First-principles data

Ga₂Al₂BAs₅ (space group R3m)
functional: r2SCAN50
computed minimum direct band gap: 3.082 eV